compound & space group & theory & remark & E$_{form}$ [eV per atom] \\
\hline
MgZnPb$_4$Sn$_2$Se$_4$S$_4$ & Pm & AM05 & doubtful: it includes the strain energy of another functional's geometry & -0.6 \\
Ba$_4$Zn$_2$AgAl & Pmm2 & GAM & doubtful: it includes the strain energy of another functional's geometry & 0.2 \\
Sr$_2$SnO$_4$ & P4$_2$/ncm & r2SCAN+D3(BJ)-ATM & - & -2.7 \\
Ti3Mo5 & C2/m & GGA-PBEsol & - & -0.1 \\